tetragonal CeIr2B2C (#139)
functional: r²SCAN
absolute local spin moment on Ce including SOC: 0.40 μ_B

IrPd2Pt6 (C2/m)
functional: r²SCAN
absolute local spin moment on Ir including SOC: 0.00 μ_B
absolute local spin moment on Pd including SOC: 0.00 μ_B
net spin moment μS from a spin-orbit calculation: 0.00 μB per formula unit

monoclinic BiMnIn2S6 (#11)
functional: r2SCAN+rVV10
absolute local spin moment on Mn including SOC: 3.45 μ_B

tetragonal WFe2Ni (#119)
functional: r²SCAN
absolute local spin moment on W including SOC: 0.45 μ_B
absolute local spin moment on Ni including SOC: 0.19 μ_B
net spin moment μS from a spin-orbit calculation: 3.33 μB per formula unit

monoclinic Sr2LaPuO6 (#14)
functional: r²SCAN
absolute local spin moment on Pu including SOC: 2.56 μ_B

ZrCoIrSn (F-43m)
functional: r²SCAN
absolute local spin moment on Co including SOC: 1.74 μ_B
absolute local spin moment on Ir including SOC: 0.26 μ_B
net spin moment μS from a spin-orbit calculation: 1.99 μB per formula unit

monoclinic UTe2Cl2 (#12)
functional: r2SCAN+rVV10
absolute local spin moment on U including SOC: 1.98 μ_B

monoclinic YbCu2Mo3O12 (#11)
functional: r2SCAN+U
absolute local spin moment on Yb including SOC: 0.66 μ_B
absolute local spin moment on Cu including SOC: 0.49 μ_B
net spin moment μS from a spin-orbit calculation: 1.90 μB per formula unit

GdAu2Si2 (I4/mmm)
functional: r²SCAN
absolute local spin moment on Gd including SOC: 7.07 μ_B

KBiCuBr6 (C2)
functional: r2SCAN+rVV10
absolute local spin moment on Cu including SOC: 0.52 μ_B

trigonal KNaNpBr6 (#163)
functional: r2SCAN+rVV10
absolute local spin moment on Np including SOC: 2.82 μ_B
net spin moment μS from a spin-orbit calculation: 2.88 μB per formula unit

cubic TiRuRhSn (#216)
functional: r²SCAN
absolute local spin moment on Ru including SOC: 0.46 μ_B
absolute local spin moment on Rh including SOC: 0.44 μ_B
net spin moment μS from a spin-orbit calculation: 0.99 μB per formula unit

double perovskite Ca2CoWO6
functional: r2SCAN+U
absolute local spin moment on Co including SOC: 2.61 μ_B

monoclinic Rb3PuCl7 (#8)
functional: r2SCAN+rVV10
absolute local spin moment on Pu including SOC: 3.68 μ_B
net spin moment μS from a spin-orbit calculation: 3.85 μB per formula unit

CsPuMo2O8 (P-3m1)
functional: r2SCAN+U
absolute local spin moment on Pu including SOC: 4.21 μ_B
net spin moment μS from a spin-orbit calculation: 4.85 μB per formula unit

tetragonal ZnIrNbO6 (#102)
functional: r²SCAN
absolute local spin moment on Ir including SOC: 0.64 μ_B

orthorhombic GdPaTe4 (#44)
functional: r2SCAN+rVV10
absolute local spin moment on Gd including SOC: 7.06 μ_B
absolute local spin moment on Pa including SOC: 0.78 μ_B
net spin moment μS from a spin-orbit calculation: 8.00 μB per formula unit

hexagonal Ta3MoS6 (#182)
functional: r²SCAN
absolute local spin moment on Mo including SOC: 0.65 μ_B

tetragonal Rb2AuO2 (#139)
functional: r2SCAN+rVV10
absolute local spin moment on Au including SOC: 0.23 μ_B
absolute local spin moment on O including SOC: 0.31 μ_B

tetragonal Zr4TaFe5 (#123)
functional: r²SCAN
absolute local spin moment on Fe including SOC: 1.46 μ_B

monoclinic Ni3SnS4 (#5)
functional: r²SCAN
absolute local spin moment on Ni including SOC: 0.84 μ_B

hexagonal W2Ni3Si (#194)
functional: r²SCAN
absolute local spin moment on Ni including SOC: 0.44 μ_B
net spin moment μS from a spin-orbit calculation: 1.45 μB per formula unit

tetragonal Ta6VOs (#139)
functional: r²SCAN
absolute local spin moment on V including SOC: 1.01 μ_B
net spin moment μS from a spin-orbit calculation: 1.06 μB per formula unit

orthorhombic LiMnNp2O8 (#65)
functional: r2SCAN+U
absolute local spin moment on Mn including SOC: 3.29 μ_B
absolute local spin moment on Np including SOC: 0.92 μ_B

LiCm5S8 (I-4)
functional: r²SCAN
magnitude of the Cm spin magnetic moment with spin-orbit coupling: 6.52 μ_B
net spin moment μS from a spin-orbit calculation: 6.83 μB per formula unit

tetragonal HfTi5Mn4 (#123)
functional: r²SCAN
absolute local spin moment on Hf including SOC: 0.15 μ_B
net spin moment μS from a spin-orbit calculation: 3.20 μB per formula unit

tetragonal ZrTaRu2 (#123)
functional: r²SCAN
absolute local spin moment on Ru including SOC: 0.22 μ_B
net spin moment μS from a spin-orbit calculation: 0.35 μB per formula unit

TlSrPuBr6 (P-31c)
functional: r2SCAN+rVV10
absolute local spin moment on Pu including SOC: 4.64 μ_B
net spin moment μS from a spin-orbit calculation: 4.86 μB per formula unit

tetragonal K2PbCoO4 (#82)
functional: r2SCAN+U
absolute local spin moment on Co including SOC: 2.48 μ_B
net spin moment μS from a spin-orbit calculation: 3.00 μB per formula unit

monoclinic Sr2PuNbO6 (#12)
functional: r²SCAN
absolute local spin moment on Pu including SOC: 4.07 μ_B
net spin moment μS from a spin-orbit calculation: 4.85 μB per formula unit

orthorhombic TaCoAs (#62)
functional: r²SCAN
absolute local spin moment on Co including SOC: 0.80 μ_B
net spin moment μS from a spin-orbit calculation: 0.79 μB per formula unit

monoclinic Rb3LiPa2Te6 (#12)
functional: r2SCAN+rVV10
absolute local spin moment on Pa including SOC: 0.98 μ_B